According to GGA-PBEsol, a neutral Ca vacancy in Ca2Rh3PtSn4 in P-4m2 (30-atom cell, from the pure elements) has a formation energy E_f of 3.18 eV.
At the r²SCAN level, a neutral Cu vacancy in Au2CuZn4 in R-3m (28-atom cell, from the pure elements) shows a formation energy E_f of 0.24 eV.
According to vdW-DF2, a neutral C interstitial in Mg14NiSn in P-6m2 (32-atom cell, from the pure elements) (remark: doubtful: it includes the strain energy of another functional's geometry) has a formation energy E_f of 0.33 eV.
At the r²SCAN+SOC level, a neutral Zn vacancy (site 1 of 2) in Zn3GeSb4 in I-42m (32-atom cell, from the pure elements) (remark: doubtful: it includes the strain energy of another functional's geometry) shows a formation energy E_f of 1.61 eV.